Calculated properties

Compound & Case & Functional & Remark & Result \\
\hline
amorphous In-Ga-Zn-O (In:Ga:Zn = 2:1:2) & O atom (bonded to 2 In and 1 Ga; 3.93 Å from the defect) at interstitial H (charge +1; as a hydroxyl; nearest metals In at 2.6 Å, Zn at 2.7 Å, In at 2.7 Å, Ga at 2.7 Å and In at 3.0 Å) & DFT (r2SCAN) & not checked against measurements; a learned potential made the glass; without the cell's charged background, about 0.2 eV higher per unit of positive charge; with the core hole its sign may differ & initial-state O 1s binding-energy shift (relative to its element's mean in the defect-free film) 0.05 eV; initial-state O 1s binding-energy shift (relative to the same atom without the defect) -0.03 eV \\
amorphous In-Ga-Zn-O (In:Ga:Zn = 1:3:6) & O atom (bonded to 2 Ga and 1 Zn; to 2 Ga and 2 Zn without the defect; 3.75 Å from the defect) at an O vacancy (charge +2; the missing O was bonded to 1 Ga and 3 Zn; nearest metals Zn at 2.2 Å, Ga at 2.3 Å, Zn at 2.5 Å, Zn at 2.6 Å and Ga at 3.1 Å) & DFT (r2SCAN) & not checked against measurements; a learned potential made the glass; includes a lasting rearrangement of the glass; without the cell's charged background, about 0.2 eV higher per unit of positive charge; with the core hole its sign may differ & initial-state O 1s binding-energy shift (relative to its element's mean in the defect-free film) 0.38 eV; initial-state O 1s binding-energy shift (relative to the same atom without the defect) -0.11 eV \\
non-crystalline In₂O₃ & O atom (bonded to 4 In; 3.01 Å from the defect) (the lower in shift of 2 such) at an O vacancy holding one H (charge +1; as H on metal; the missing O was bonded to 4 In; nearest metals In at 2.3 Å, In at 2.4 Å, In at 2.5 Å, In at 2.5 Å and In at 3.0 Å) & DFT (r2SCAN) & not checked against measurements; a learned potential made the glass; without the cell's charged background, about 0.2 eV higher per unit of positive charge; with the core hole its sign may differ & initial-state O 1s binding-energy shift (relative to its element's mean in the defect-free film) -0.06 eV; initial-state O 1s binding-energy shift (relative to the same atom without the defect) 0.13 eV \\
indium zinc oxide (amorphous, 1 In per 2 Zn) & O vacancy holding one H (charge +1) & DFT (r2SCAN) & not checked against measurements; a learned potential made the glass; without the cell's charged background, about 0.2 eV higher per unit of positive charge; with the core hole its sign may differ; some sites include a lasting rearrangement of the glass & initial-state O 1s binding-energy shift (averaged over the O within 4 Å of the defect, relative to the same atoms without it, mean over 21 sites) 0.05 eV; initial-state O 1s binding-energy shift (averaged over the O within 4 Å of the defect, relative to the same atoms without it, lowest of 21 sites) -0.11 eV; initial-state O 1s binding-energy shift (averaged over the O within 4 Å of the defect, relative to the same atoms without it, highest of 21 sites) 0.21 eV \\
amorphous Ga-Zn oxide (Ga:Zn = 1:5) & O atom (bonded to 1 Ga and 3 Zn; 3.49 Å from the defect) at interstitial H (charge -1; as a hydroxyl; nearest metals Zn at 2.5 Å, Zn at 2.5 Å, Zn at 2.8 Å, Zn at 2.9 Å and Ga at 3.0 Å) & DFT (r2SCAN) & not checked against measurements; a learned potential made the glass; metals trap two of the electrons, and in HSE06 such forms are almost never as stable as charge +1; includes a lasting rearrangement of the glass; without the cell's charged background, about 0.2 eV higher per unit of positive charge; with the core hole its sign may differ & initial-state O 1s binding-energy shift (relative to its element's mean in the defect-free film) 0.45 eV; initial-state O 1s binding-energy shift (relative to the same atom without the defect) 0.13 eV \\
amorphous In-Ga-Zn oxide (In:Ga:Zn = 1:4:1) & O atom (bonded to 3 Ga and 1 Zn; to 2 Ga and 1 Zn without the defect; 3.43 Å from the defect) at interstitial H (charge -1; as a hydroxyl; nearest metals Ga at 2.4 Å, Ga at 2.5 Å, Ga at 2.6 Å, Ga at 3.0 Å and In at 3.1 Å) & DFT (r2SCAN) & not checked against measurements; a learned potential made the glass; metals trap two of the electrons, and in HSE06 such forms are almost never as stable as charge +1; without the cell's charged background, about 0.2 eV higher per unit of positive charge; with the core hole its sign may differ & initial-state O 1s binding-energy shift (relative to its element's mean in the defect-free film) -0.03 eV; initial-state O 1s binding-energy shift (relative to the same atom without the defect) 0.28 eV \\
amorphous In-Ga-Zn-O (In:Ga:Zn = 2:1:1) & O atom (bonded to 1 In and 2 Zn; 3.85 Å from the defect) at an O vacancy (charge 0; the missing O was bonded to 3 In and 1 Zn; nearest metals Zn at 1.5 Å, In at 2.1 Å, In at 2.1 Å, In at 2.6 Å and In at 3.5 Å) & DFT (r2SCAN) & not checked against measurements; a learned potential made the glass; it may ionize in a larger cell; with the core hole its sign may differ & initial-state O 1s binding-energy shift (relative to its element's mean in the defect-free film) -0.50 eV; initial-state O 1s binding-energy shift (relative to the same atom without the defect) -0.04 eV \\
gallium zinc oxide (amorphous, 1 Ga per 2 Zn) & O atom (bonded to 1 Ga and 3 Zn; 3.82 Å from the defect) at interstitial H (charge -1; as a hydroxyl; nearest metals Zn at 2.2 Å, Zn at 2.4 Å, Zn at 2.5 Å, Zn at 2.6 Å and Zn at 2.7 Å) & DFT (r2SCAN) & not checked against measurements; a learned potential made the glass; metals trap two of the electrons, and in HSE06 such forms are almost never as stable as charge +1; includes a lasting rearrangement of the glass; without the cell's charged background, about 0.2 eV higher per unit of positive charge; with the core hole its sign may differ & initial-state O 1s binding-energy shift (relative to its element's mean in the defect-free film) -0.23 eV; initial-state O 1s binding-energy shift (relative to the same atom without the defect) -0.23 eV \\
indium gallium oxide (amorphous, 1 In per 5 Ga) & O atom (bonded to 2 In and 1 Ga; 2.87 Å from the defect) at interstitial H (charge -1; as H on metal; nearest metals Ga at 1.5 Å, Ga at 2.7 Å, Ga at 2.9 Å, In at 3.2 Å and Ga at 3.3 Å) & DFT (r2SCAN) & not checked against measurements; a learned potential made the glass; usually not the lowest form at this charge; includes a lasting rearrangement of the glass; without the cell's charged background, about 0.2 eV higher per unit of positive charge; with the core hole its sign may differ & initial-state O 1s binding-energy shift (relative to its element's mean in the defect-free film) -0.61 eV; initial-state O 1s binding-energy shift (relative to the same atom without the defect) -0.26 eV \\
amorphous In-Ga-Zn-O (In:Ga:Zn = 1:1:2) & O atom (bonded to 1 In, 1 Ga and 1 Zn; to 1 In, 1 Ga and 2 Zn without the defect; 3.16 Å from the defect) at interstitial H (charge -1; as H on metal; nearest metals Zn at 1.7 Å, Zn at 1.8 Å, Zn at 2.8 Å, Zn at 3.0 Å and In at 3.0 Å) & DFT (r2SCAN) & not checked against measurements; a learned potential made the glass; usually not the lowest form at this charge; without the cell's charged background, about 0.2 eV higher per unit of positive charge; with the core hole its sign may differ & initial-state O 1s binding-energy shift (relative to its element's mean in the defect-free film) -0.82 eV; initial-state O 1s binding-energy shift (relative to the same atom without the defect) -0.35 eV \\
non-crystalline Ga₂O₃ & O atom (bonded to 3 Ga; 3.46 Å from the defect) at an O vacancy (charge +2; the missing O was bonded to 3 Ga; nearest metals Ga at 2.3 Å, Ga at 2.3 Å, Ga at 2.5 Å, Ga at 3.1 Å and Ga at 3.1 Å) & DFT (r2SCAN) & not checked against measurements; a learned potential made the glass; without the cell's charged background, about 0.2 eV higher per unit of positive charge; with the core hole its sign may differ & initial-state O 1s binding-energy shift (relative to its element's mean in the defect-free film) 0.88 eV; initial-state O 1s binding-energy shift (relative to the same atom without the defect) 0.20 eV \\
amorphous In-Zn oxide (In:Zn = 1:3) & O atom (neighbours Zn at 1.95 Å (which has 4 O), Zn at 1.97 Å (4 O), Zn at 2.14 Å (4 O), In at 2.19 Å (5 O); 2.58 Å from the defect) at interstitial H (charge -1; as H on metal; nearest metals Zn at 1.7 Å, Zn at 1.8 Å, Zn at 2.4 Å, Zn at 3.0 Å and Zn at 3.3 Å) & DFT (r2SCAN) & not checked against measurements; a learned potential made the glass; it may ionize in a larger cell; usually not the lowest form at this charge; without the cell's charged background, about 0.2 eV higher per unit of positive charge; with the core hole its sign may differ & initial-state O 1s binding-energy shift (relative to its element's mean in the defect-free film) -0.56 eV; initial-state O 1s binding-energy shift (relative to the same atom without the defect) -0.45 eV \\